According to r2SCAN meta-GGA, BaSbAs2 (C2/m, monoclinic) (shear strain of +2.25% between the [010] and [100] directions) has a mean NN distance of 2.719 angstrom, a minimum first-shell distance around Sb of 2.638 angstrom and a distance from antimony to the furthest atom in its first coordination sphere of 2.851 angstrom. At the HSE06 hybrid DFT level, lanthanum niobium oxide (La3NbO7) (Cmcm, orthorhombic) (shear strain of +2.4% between the [001] and [100] directions) shows a mean NN distance of 2.148 angstrom, a minimum first-shell distance around O of 1.979 angstrom and a distance from oxygen to the furthest atom in its first coordination sphere of 2.447 angstrom. At the r2SCAN meta-GGA level, TiCu3 intermetallic (Pm-3m, cubic) (lattice parameters set to TiPd3 values) shows a mean NN distance of 2.753 angstrom and a mean bond length between the Cu site and its 12 nearest neighbours of 2.753 angstrom. According to DFT (PBEsol), Ru3NiSi4 (R3) (on the lattice of Fe3NiSi4) has a mean NN distance of 2.302 angstrom and a mean bond length between the Ru site and its 13 nearest neighbours of 2.536 angstrom. According to r2SCAN meta-GGA, Ag2CuAsTe4 (I-4, tetragonal) (lattice parameters set to Ag2CuPTe4 values) has a mean NN distance of 2.587 angstrom and a mean bond length between the As site and its 4 nearest neighbours of 2.633 angstrom. At the r2SCAN meta-GGA level, Ti3Sn intermetallic (Pm-3m, cubic) (shear strain of +1.12% between the [110] and [001] directions) shows a mean NN distance of 2.926 angstrom, a minimum first-shell distance around Ti of 2.926 angstrom and a distance from titanium to the furthest atom in its first coordination sphere of 2.949 angstrom. At the DFT (PBEsol) level, lanthanum silicide (La3Si2) (P4/mbm, tetragonal) (lattice parameters set to Pu3Si2 values) shows a mean NN distance of 2.697 angstrom and an average distance from the La site to its first coordination shell of 2.964 angstrom. At the DFT (PBEsol) level, TaAg8 (I4/mmm) (+1.6% biaxial strain in the (001) plane, other dimensions held) shows a mean NN distance of 2.849 angstrom, a minimum first-shell distance around Ag of 2.841 angstrom and a distance from silver to the furthest atom in its first coordination sphere of 3.024 angstrom. According to r2SCAN meta-GGA, V3Mo3Ge2 (Pmm2) (on the lattice of V3Cr3Ge2) has a mean NN distance of 2.370 angstrom and a mean bond length between the Mo site and its 14 nearest neighbours of 2.692 angstrom. According to r2SCAN meta-GGA, RuCu2 intermetallic (P-3m1, trigonal) (lattice parameters set to NiCu2 values) has a mean NN distance of 2.442 angstrom and a mean bond length between the Ru site and its 12 nearest neighbours of 2.523 angstrom. According to r2SCAN meta-GGA, YLuO3 (Pnma) (+3% biaxial strain in the (100) plane, other dimensions held) has a mean NN distance of 2.232 angstrom, a minimum first-shell distance around Lu of 2.211 angstrom and a distance from lutetium to the furthest atom in its first coordination sphere of 2.337 angstrom. According to r2SCAN+D3(BJ), niobium tungsten molybdenum sulfide (NbW2MoS8) (Pmm2, orthorhombic) (shear strain of +3.6% between the [001] and [100] directions) has a mean NN distance of 2.401 angstrom, a minimum first-shell distance around S of 2.396 angstrom and a distance from sulfur to the furthest atom in its first coordination sphere of 2.450 angstrom. According to r2SCAN meta-GGA, Sr6LiMgIn4 (C2/m) (-1.5% uniaxial strain along [100], other dimensions held) has a mean NN distance of 3.480 angstrom, a minimum first-shell distance around In of 3.454 angstrom and a distance from indium to the furthest atom in its first coordination sphere of 3.575 angstrom. According to r2SCAN meta-GGA, Y8ON (C2) (+3% biaxial strain in the (010) plane, other dimensions held) has a mean NN distance of 2.208 angstrom, a minimum first-shell distance around N of 2.206 angstrom and a distance from nitrogen to the furthest atom in its first coordination sphere of 2.206 angstrom. According to HSE06+D3, C7H5NO5 (P-1, triclinic) (+1.6% (100) biaxial strain, out-of-plane dimension fixed) has a mean NN distance of 1.151 angstrom, a minimum first-shell distance around C of 1.079 angstrom and a distance from carbon to the furthest atom in its first coordination sphere of 1.466 angstrom. At the DFT (PBEsol) level, copper nickel molybdenum oxide (Cu2NiMoO6) (R3, rhombohedral) (lattice parameters set to Mn2NiMoO6 values) shows a mean NN distance of 1.909 angstrom and a mean bond length between the Cu site and its 6 nearest neighbours of 2.037 angstrom.